## TiNbN2 (space group Pmm2, orthorhombic), C dopant on a N site (next to 4 Nb and 2 Ti), 25% C-doped
DFT-PBEsol results
N(E) within ~0.4 eV of E_F: 0.658 states/eV per atom

## Ga4Al2N3P3 (space group Cm)
revTPSS results
remark: doubtful
N(E) within ~0.4 eV of E_F: 0.024 states/eV per atom

## Sn3Ge5 (space group Amm2)
RPBE results
N(E) within ~0.4 eV of E_F: 0.098 states/eV per atom

## zinc silicon phosphide (space group R3m, rhombohedral), Se dopant on a P site (next to 1 Si and 3 Zn), 1/14 substitution
DFT-PBE results
N(E) within ~0.4 eV of E_F: 0.155 states/eV per atom

## BaSc4Si3 (space group P4/mmm)
DFT (r2SCAN) results
N(E) within ~0.4 eV of E_F: 0.643 states/eV per atom

## CsCl-type ruthenium monosilicide, As dopant on a Si site, 1/16 substitution
DFT (r2SCAN) results
N(E) within ~0.4 eV of E_F: 0.174 states/eV per atom

## Ti8N5 (space group P-4m2, tetragonal)
DFT (LDA) results
N(E) within ~0.4 eV of E_F: 0.571 states/eV per atom

## CsCl-type CaHg (space group Pm-3m), Al substituting for Hg, 1 in 16
DFT-PBEsol results
N(E) within ~0.4 eV of E_F: 0.592 states/eV per atom